one Ti atom adsorbed on 4% biaxially tensile-strained free-standing pristine monolayer 1H-WSe₂, at its adsorption site | r2SCAN+rVV10 | Bader charge of Ti: 1.12 e | shortest Ti-Se distance: 2.55 Å | shortest Ti-W distance: 3.01 Å
Mo(C₆H₆)₂* fragmentation step giving Mo(C₆H₆)* + C₆H₆* on an Mo(321) slab | harmonic transition-state theory on RPBE//rev-vdW-DF2 (remark: an adsorbate's ring lies on the surface, and has nearly left its metal; close to its periodic image, so may depend on the cell's size; the barrier may be too low, as DFT didn't follow the whole path; DFT didn't follow the whole path; an earlier saddle may be higher) | log10 of the forward rate constant in s⁻¹ (200 °C): 9.6 | log10 of the forward rate constant in s⁻¹ (300 °C): 10.2 | log10 of the forward rate constant in s⁻¹ (400 °C): 10.6 | log10 of the backward rate constant in s⁻¹ (300 °C, per site at unit coverages): 4.7
non-crystalline Nb₂O₅, reaction Nb-O + CH3OH → Nb-OCH3 + H-O of one molecule with one Nb-O bond, a single 1.8 Å bond, picked for its low product energy, between the attacked Nb (bound to 5 O) and the leaving O (bound to 2 Nb, bond angle 142°) | r2SCAN+rVV10 (remark: a learned potential made the glass) | computed gap of the cell at Γ (before the molecule comes): 3.30 eV | computed gap of the cell at Γ (with the molecule beside it, before it reacts): 3.09 eV
F-43m AlAs containing 6.8×10²⁰ cm⁻³ of Mg_Al defects (3.12% of Al sites), regularly spaced neutral dopants, constrained to the pristine r2SCAN cell, no SO coupling | LAK on r2SCAN geometries (remark: the same calculation in HSE06 missed its lab check) | optical effective mass (undoped host with as many holes in rigid bands): 0.568 m_e | unscreened plasma energy (undoped host with as many holes in rigid bands): 1.29 eV